DFT results

| Crystal | Space group | Case | Functional | Remark | Result | observed |
|---|---|---|---|---|---|---|
| Ir2NiCu2Al3 | Cmm2 | neutral Ir-on-Cu antisite (IrCu), 32-site supercell, all Δμ = 0 relative to the elemental phases | r2SCAN+rVV10 | - | E_f -0.06 eV | - |
| CaCu2SiS4 | I-42m | Co-on-Cu substitution (CoCu), 1/8 substitution | mBEEF | - | theoretical largest Eg near the Fermi energy 0.728 eV; theoretical ε(lowest unoccupied) − ε(highest occupied) 0.000 eV | - |
| GdAu2Si2(100) surface | I4/mmm | 8.5 Å thick film | HSE12s | - | density of states within about 0.2 eV of the Fermi energy 0.382 states/eV per atom; electron spin polarization in an energy window around EF 31.09 %; largest local magnetic moment (spin contribution) 7.255 μ_B | - |
| double perovskite Ba2MgUO6 | - | K-on-Ba substitution (KBa), 1/8 substitution | LDA+SOC | - | substitutional energy 3.88 eV | - |
| BaFeO6I(11-20) surface | P312 | 7.9 Å thick film | HSE12s | not the ground state | electron affinity χ 5.91 eV | - |
| Ag2SiS3(100) surface | Cmc2_1 | 17.1 Å thick film | DFT-LDA | - | electron affinity χ 4.43 eV | - |
| TaPd6Zn | P4/mmm | neutral Pd-on-Ta antisite (PdTa), 32-atom simulation cell | r2SCAN+SOC | - | density of states within about 0.4 eV of the Fermi energy 0.686 states/eV per atom | - |
| Ti2NiAl3(10-10) surface | P6_3/mmc | 4.4 Å thick film | DFT-LDA | - | magnetization M 0.22 μB per atom | - |
| B1 UAs | - | - | PBEsol+SOC | - | density of states within about 0.4 eV of the Fermi energy 2.588 states/eV per atom; largest local magnetic moment (spin contribution) 1.577 μ_B; maximum absolute m_orb over all atomic sites 2.415 μ_B | ordered moment = 1.93 μB (rock-salt, for U, neutron scattering) |
| NbPt3S8 | P-3m1 | - | rVV10 | - | average volume per atom 20.0 Å3/atom | - |
| Sr2ZrSnO6(010) surface | P2_1/c | 11.5 Å thick film | HSE06 hybrid DFT | - | average nearest-neighbor distance ⟨dNN⟩ 2.110 Å; distance between the top and bottom atomic planes of the slab 10.62 Å; shortest interatomic distance 1.914 Å | - |
| TaNbAgS4 | P3m1 | - | rVV10 | - | minimum optical phonon frequency ω_min at the Γ point (imaginary modes negative) 27.87 cm⁻¹ | - |